DFT results

formula  case  functional  result
the first transition state in the aqueous cleavage of the Si-Si bond of SiH(OH)-SiH2 in the ring SiH(OH)(SiH2)5 (a cluster model of amorphous silicon) by F⁻  3 further explicit waters, etchant at 1 mol/L, associative path; at this point: Si-F forms  B3LYP-D4/C-PCM  distance between the central Si and the leaving Si 2.347 Å; magnitude of the imaginary frequency ν‡ 90 cm⁻¹; forming Si–F bond distance 2.197 Å; angle θ between the incipient bond and the bond to the leaving group (LG) 81 °
second intermediate in the aqueous cleavage of the Si-Si bond of Si(OH)3-SiH2PH2 (a cluster model of phosphorus-doped silicon) by water  3 further explicit waters, in pure water, associative path; at this point: with the bond broken and a new group on the center  B3LYP-D4/C-PCM  distance between the central Si and the leaving Si 4.193 Å